Task: estimate the HSE06 ΔSCF on r²SCAN+rVV10 geometries result for a surface Hf atom (bonded to 6 O, and to O of the adsorbate; 1.3 Å below the adsorbate-free surface's top heavy atom) beside intact adsorbed H2O2 on bare monoclinic HfO2(-111) (coverage 0.76 per nm²) (remark: its lab check passed, but had no case like this; its calibration, in a metal, may not carry over; at best metastable, as a reacted form is lower; less sure for a transition metal in a compound).
Answer: Hf 4f7/2 core-level binding energy (CLBE, from the surface's pre-adsorption vacuum level, aligned to one measured peak) 21.59 eV